Formula; System; Functional; Remark; Transition-state interatomic distance of the H–Cl bond made in the reaction [Å]; R(O-H) in the transition-state geometry, bond broken [Å]; R(Mo-Cl) in the transition-state geometry, bond broken [Å]; Minimum possible magnitude of the imaginary frequency at the saddle point [cm-1]
amorphous SiO2 surface with an OH density of 4.1 nm⁻²; "reaction O-H* + O-MoOCl3* → (O)2MoOCl2* + HCl (later ligand exchange; following O-H* + MoOCl4 → O-MoOCl3* + HCl; the grafted Mo is bonded to one O and one OH of the surface), 1.45 nm² supercell"; r2SCAN+rVV10; one patch of a glass that a learned potential made; 1.68; 1.11; 3.35; 53